First-principles data

1. Bi2 Mn1 S4 in I41/amd, No. 141, Cd_Bi defect, 1 of 8 replaced: DFT-HSE06 calculated maximum bandgap in the neighbourhood of the Fermi energy 2.013 eV, calculated energy gap between occupied and unoccupied states 0.000 eV
2. Na2MgAlF7 in Imma, neutral F vacancy (next to 1 Al), 44-atom cell: PBE0 calculated maximum bandgap in the neighbourhood of the Fermi energy 6.458 eV, calculated energy gap between occupied and unoccupied states 2.317 eV, M_tot per cell 1 μ_B, largest on-site spin moment 0.096 μ_B
3. Pt2In3 in P-3m1, (0001) surface, 16.6 Å film: DFT-PBEsol (remark: doubtful) work function φ 4.2 eV
4. Hf2 S4 Se2 Zr1 in C2, No. 5: HSEsol calculated band gap 1.5 eV
5. Cd3 Hg2 S1 Te4(11-20) surface in R3m, No. 160, film thickness 9.0 Å: DFT-r2SCAN CBM depth below vacuum 4.0 eV
6. Au2 Cu1 Te4 in C2/m, No. 12: DFT-r2SCAN density of states N(E) averaged over approximately EF ± 0.2 eV 0.443 states/eV per atom
7. Si in C2/m, No. 12, Al_Si defect (site 1 of 4), 3.12% Al substitution: DFT-r2SCAN calculated maximum bandgap in the neighbourhood of the Fermi energy 0.372 eV, calculated energy gap between occupied and unoccupied states 0.000 eV [experiment: undoped Si (α): band gap 1.1 eV]
8. Hf3TaSe8 in P2/m, sheet, 1 layer: r2SCAN+D3(BJ) cleavage energy Ecl 0.4 J/m^2
9. Ag1 La3 Pd2(11-20) surface in R-3c, No. 167, film thickness 7.7 Å: DFT-r2SCAN average nearest-neighbor distance 2.882 Å, closest atom–atom distance 2.799 Å
10. Ni1 Rh3 Ru4 in P-6m2, No. 187: DFT-PBEsol density of states N(E) averaged over approximately EF ± 0.4 eV 1.181 states/eV per atom
11. Ni1 S4 Zr2(010) surface in Cm, No. 8, film thickness 5.5 Å: DFT (LDA) calculated lowest direct bandgap 0.184 eV
12. C3 Hf5 Sn2 in P-1, No. 2: OFR2 density of states N(E) averaged over approximately EF ± 0.4 eV 0.278 states/eV per atom
13. ordered BaSe0.5Te0.5(110) surface in P4/mmm, No. 123, film thickness 6.8 Å: optB86b-vdW CBM depth below vacuum 2.5 eV
14. Au2 Sb1 Sr2 in P4/mbm, No. 127: PET-MAD-S 1.6 (machine-learned potential) B0 46 GPa
15. B8 AlAs, Hg_Al defect, 1 of 18 replaced: DFT-PBEsol density of states N(E) averaged over approximately EF ± 0.4 eV 0.241 states/eV per atom
16. TaNb2N3 in Imm2, W substituting for Nb (site 2 of 2), 1 in 8: TM (remark: doubtful: it includes the strain energy of another functional's geometry) substitution energy E_sub 1.8 eV